First-principles data

| Crystal | Space group | Functional | Cu–neighbour distance averaged over the 8 closest atoms [Å] | Au–neighbour distance averaged over the 8 closest atoms [Å] |
|---|---|---|---|---|
| monoclinic Ba8CuAu3 | C2/m, no. 12 | DFT-r2SCAN | 3.413 | 3.420 |